First-principles data

crystal	system	theory	remark	log10(k_Eyring/s⁻¹) per bond at 80 °C with 1 mol/L pre-associated etchant
aqueous cleavage of the Si-H bond of Si-H at a corner of a ten-atom cage cut from silicon and capped with H, as on a (111) face (a cluster model of silicon) by HF2⁻ with NH4⁺	3 further explicit waters, etchant at 1 mol/L, its parts already together, direct path with no adduct	PBE0-D3(BJ)/SMD//B3LYP-D4	this method missed its lab check; the change with temperature is unreliable	-6.3